Computed values

formula	symmetry	theory	E_form [eV atom⁻¹]
CaTh2CN2	No. 164	r2SCAN	-1.20
KCO2(NO3)	No. 6	r2SCAN	-1.14
ZrNiH	Cmcm	r2SCAN	-0.46
Li2Mg4O5	No. 166	HSE06	-2.43